Calculated properties

DD-RSH-CAM with spin-orbit coupling predicts that wurtzite MgTe [P63mc] has a theoretical excess of the least direct gap over the band gap by DD-RSH-CAM of 0.00 eV.
DFT (PBEsol) gives V3CAs [No. 63] a bulk modulus of 209 GPa.
Boltzmann equation in the hybrid HSE06 predicts that CdHgTeSe [No. 160] (temperature: 300) has a mean width of the phonons, as a share of their frequency, at 300 K by the Boltzmann equation in HSE06 of 5.19 % and a share of the lattice thermal conductivity that is tunnelling between modes at 300 K by the Boltzmann equation in HSE06 of 3.72 %.
HSEsol gives Cu2AlBS4 [I-4] a theoretical band gap of 2.90 eV.